compound, system, functional, force pulling the MgF back (at 6.96 fs) [eV/Å], force pulling the MgF back (at 14.26 fs) [eV/Å], force pulling the MgF back (at 20.67 fs) [eV/Å], force pulling the MgF back (at 28.68 fs) [eV/Å], force pulling the MgF back (at 38.25 fs) [eV/Å], force pulling the MgF back (at 49.17 fs) [eV/Å]
"MgO(100), initially bare, with O swapped for 2 F at 11.4 nm⁻²", "recoil ejection of MgF from the surface, outward-normal kick to the whole MgF group incl. shared ligands, 4 Mg-F and 1 F-Mg bonds to the surface, Mg 0.45 Å below the highest atom, 1.41 nm² cell, 0 K, single trajectory at 13.8 eV recoil", r2SCAN molecular dynamics, 2.70, 3.52, 3.76, 3.56, 2.98, 2.52